First-principles data

vdW-DF-C09 run on LaFBrI (#160) finished: electron effective mass = 1.34 electron masses
r2SCAN meta-GGA run on LaTeF (P4/nmm) finished: electron effective mass = 0.44 electron masses
r2SCAN meta-GGA run on Be2ZnCdTe4 (Pc) (remark: doubtful) finished: electron effective mass = 0.32 electron masses
DFT-LDA run on Cd2Be4SOTe4 (#5) finished: electron effective mass = 0.17 electron masses
MVS run on CsPdBr3 (C2/m) (remark: doubtful) finished: electron effective mass = 3.89 electron masses
v2-sregTM run on BiSbAlS4I (Cm) finished: electron effective mass = 0.44 electron masses
DFT-LDA run on RbAgTe (#187) (remark: doubtful: the gap is so narrow that the bands may be inverted) finished: electron effective mass = 0.06 electron masses
optB88-vdW run on ordered TlCl0.4Br0.6 (#12) (remark: doubtful) finished: electron effective mass = 0.33 electron masses